DFT results

compound	system	method	remark	result
In-Ga-Zn oxide (amorphous, 2:1:2 metal atomic ratio)	random O atom, defect-free	r2SCAN with a full core hole	such values missed their lab check; a learned potential made the glass	site-averaged O K-edge XANES centroid (56 sites, range 528–548 eV, broadening 1 eV, aligned to the experimental ZnO peak) 538.49 eV; centre of gravity of the oxygen K-edge X-ray absorption from 528 to 548 eV, with 1 eV broadening and the energy scale set by the measured ZnO peak, smallest of 56 site values 537.98 eV; normalized first moment of the O K-edge XAS over 528–548 eV (1 eV broadening, energy axis aligned to the experimental ZnO peak, highest of 56 sites) 539.13 eV; site-to-site scatter of the normalized first moment of the O K-edge absorption spectrum (1σ, 56 sites) 0.27 eV; normalized first moment of the O K-edge XAS (528 to 548 eV, 1 eV broadening, aligned to the measured ZnO peak), averaged across the 5 sites with bonds to 2 Ga and 1 Zn 538.76 eV
InGaZnO$_{4}$ (amorphous)	hydroxyl's O at interstitial H (charge +1)	LAK with a full core hole on r2SCAN geometries	such values missed their lab check; a learned potential made the glass; some sites aren't minima in HSE06; some sites include a lasting rearrangement of the glass	site-averaged O K-edge XANES centroid for O coordinated by 2 In (4 sites, range 528–548 eV, broadening 1 eV, aligned to the experimental ZnO peak) 539.40 eV; normalized first moment of the O K-edge XAS (528 to 548 eV, 1 eV broadening, aligned to the measured ZnO peak), averaged across the 7 sites with bonds to 2 In and 1 Ga 539.35 eV
indium zinc oxide (amorphous, 5 In per 1 Zn)	hydroxyl's O at interstitial H (charge +1)	r2SCAN with half a core hole	such values missed their lab check; a learned potential made the glass; some sites include a lasting rearrangement of the glass	site-averaged O K-edge XANES centroid (28 sites, range 528–548 eV, broadening 1 eV, aligned to the experimental ZnO peak) 539.80 eV; centre of gravity of the oxygen K-edge X-ray absorption from 528 to 548 eV, with 1 eV broadening and the energy scale set by the measured ZnO peak, smallest of 28 site values 539.33 eV; normalized first moment of the O K-edge XAS over 528–548 eV (1 eV broadening, energy axis aligned to the experimental ZnO peak, highest of 28 sites) 540.14 eV; site-to-site scatter of the normalized first moment of the O K-edge absorption spectrum (1σ, 28 sites) 0.20 eV; normalized first moment of the O K-edge XAS (528 to 548 eV, 1 eV broadening, aligned to the measured ZnO peak), averaged across the 6 sites with bonds to 2 In and 1 Zn 539.82 eV; site-averaged O K-edge XANES centroid for O coordinated by 3 In (17 sites, range 528–548 eV, broadening 1 eV, aligned to the experimental ZnO peak) 539.78 eV
In-Ga-Zn oxide (amorphous, 2:3:1 metal atomic ratio)	random O atom, defect-free	r2SCAN with half a core hole	such values missed their lab check; a learned potential made the glass	normalized first moment of the O K-edge XAS (528 to 548 eV, 1 eV broadening, aligned to the measured ZnO peak), averaged across the 3 sites with bonds to 2 Ga and 2 Zn 539.29 eV; site-averaged O K-edge XANES centroid for O coordinated by 3 Ga (4 sites, range 528–548 eV, broadening 1 eV, aligned to the experimental ZnO peak) 539.31 eV; normalized first moment of the O K-edge XAS (528 to 548 eV, 1 eV broadening, aligned to the measured ZnO peak), averaged across the 9 sites with bonds to 2 In and 1 Ga 538.80 eV; normalized first moment of the O K-edge XAS (528 to 548 eV, 1 eV broadening, aligned to the measured ZnO peak), averaged across the 3 sites with bonds to 2 In and 2 Ga 538.88 eV; centre of gravity of the oxygen K-edge absorption spectrum over 528–548 eV, with 1 eV broadening and calibration to the measured peak of ZnO, averaged across the 6 sites with 2 In, 1 Ga and 1 Zn as bonded neighbours 538.72 eV; normalized first moment of the O K-edge XAS (528 to 548 eV, 1 eV broadening, aligned to the measured ZnO peak), averaged across the 13 sites with bonds to 1 In and 2 Ga 538.97 eV